Crystal & System & Method & Remark & Result \\
\hline
Sn_5 cluster on the clean GaAs(110) surface & lowest form found, unreacted with the surface & rev-vdW-DF2 & the same calculation in r2SCAN+rVV10 missed its lab check; the program warned about an electronic state; the flat form isn't level & E_b/n relative to isolated gas-phase atoms (positive = bound) 3.08 eV \\
Mn_2/F-TiN(111) (full F layer on the next N sites) & lowest form found, unreacted with the surface & RPBE & the same calculation in r2SCAN+rVV10 missed its lab check; an idealized termination & E_b/n relative to isolated gas-phase atoms (positive = bound) 0.49 eV \\
a 6-atom Cu cluster on bare Si(100), with buckled dimers (p(2×2)) & lowest form found, unreacted with the surface & HSE06+D3(BJ)//r²SCAN+rVV10 & the same calculation in r2SCAN+rVV10 missed its lab check & E_b/n relative to isolated gas-phase atoms (positive = bound) 3.18 eV; energy required to break up into separate 4- and 2-atom clusters on the surface 0.12 eV \\